DFT results

Calculations on the etch step (*O)2SiF2 + H2O(g) → (*O)SiF2(OH) + *OH (H2O breaking the Si-O back bond; once the site has reacted with 2 HF) on bare α-quartz SiO2(0001), closed by siloxane bridges (1.44 nm² cell) with RPBE//r2SCAN+rVV10 (remark: not checked against measurements) yield a reactant adsorption energy before reaction (negative means binding) of 0.02 eV, a reaction energy from the separated reactants to the product of 0.18 eV and a reaction energy from the separated reactants to the product, at the best site found of -0.07 eV.